- CuAu (space group P4/mmm), cleavage on the (110) plane, L10 structure, cut between atomic planes 1.42 Å apart, with Cu outermost on one side and Au on the other: r²SCAN decohesion stress at 1.05 Å opening without atomic relaxation 14.9 GPa, decohesion stress at 1.4 Å opening without atomic relaxation 11.4 GPa, decohesion stress at 1.9 Å opening without atomic relaxation 7.05 GPa, decohesion stress at 2.6 Å opening without atomic relaxation 3.16 GPa, decohesion stress at 3.6 Å opening without atomic relaxation 0.83 GPa
- elemental ruthenium (space group P63/mmc, hexagonal), (0001) cleavage through a layer of substitutional Cu on Ru sites, copper sheet concentration 5.26/nm², equivalent to 1 in every 3 primitive planar cells, neutral supercell, split at an interlayer distance of 2.13 Å: r²SCAN decohesion stress at 2.2 Å opening without atomic relaxation 6.45 GPa
- titanium monosilicide (space group Pnma, orthorhombic), cleavage fracture on (100) planes, isotypic with FeB, axes ordered b < c < a, fracture between layers 0.96 Å apart, Ti exposed on both fracture faces: r²SCAN (remark: r2SCAN probably overstates the clean faces' magnetism) decohesion stress at 1.05 Å opening without atomic relaxation 27.4 GPa, decohesion stress at 1.4 Å opening without atomic relaxation 21.1 GPa, decohesion stress at 1.9 Å opening without atomic relaxation 11.3 GPa, decohesion stress at 2.6 Å opening without atomic relaxation 5.62 GPa, decohesion stress at 3.6 Å opening without atomic relaxation 2.02 GPa
- indium monophosphide (space group F-43m, cubic), cleavage fracture on (100) planes, cleaved between atomic layers 1.48 Å apart, one surface P-terminated and the other In-terminated: r²SCAN decohesion stress at 0.15 Å opening without atomic relaxation 7.84 GPa, decohesion stress at 0.3 Å opening without atomic relaxation 14.3 GPa, decohesion stress at 0.45 Å opening without atomic relaxation 19.0 GPa, decohesion stress at 0.6 Å opening without atomic relaxation 22.2 GPa, decohesion stress at 0.8 Å opening without atomic relaxation 23.9 GPa, decohesion stress at 0.84 Å opening without atomic relaxation 24.1 GPa
- molybdenum (space group Im-3m, cubic), (100) cleavage through a layer of substitutional Be on Mo sites, beryllium sheet concentration 2.52/nm², equivalent to 1 in every 4 primitive planar cells, neutral supercell, split at an interlayer distance of 1.58 Å: r²SCAN (remark: r2SCAN probably overstates the clean faces' magnetism) decohesion stress at 0.25 Å opening without atomic relaxation 28.7 GPa, decohesion stress at 0.45 Å opening without atomic relaxation 38.5 GPa, decohesion stress at 0.65 Å opening without atomic relaxation 40.7 GPa, decohesion stress at 0.9 Å opening without atomic relaxation 37.6 GPa, decohesion stress at 1.4 Å opening without atomic relaxation 25.7 GPa, decohesion stress at 2.2 Å opening without atomic relaxation 11.1 GPa